First-principles data

the reaction CHNC* → CH* + CN* on Ru(0001) / r2SCAN+rVV10//rev-vdW-DF2 (remark: not checked against measurements) / energy change of the surface reaction, each species adsorbed on its own: -1.05 eV
the reaction CHCCC* → CHC* + C2* on Mo(321) / r2SCAN+rVV10//rev-vdW-DF2 (remark: not checked against measurements) / energy change of the surface reaction, each species adsorbed on its own: -0.92 eV
amorphous SiO₂ with a surface Si-CH₃ density of 4.1 nm⁻², etch step (*O)3Si(CH3) + H2O(g) → (*O)2Si(CH3)(OH) + *OH (H2O breaking the Si-O back bond), Si site with initial Si-O bond lengths of 1.61, 1.64 and 1.66 Å and Si-C of 1.84 Å, cleavage of the 1.66 Å bond, 1.45 nm² surface cell / rev-vdW-DF2//r2SCAN+rVV10 (remark: not checked against measurements; may include the release of crowding strain; one patch of a glass that a learned potential made; one site of one small amorphous model) / reaction energy from separated reactants to product: -1.07 eV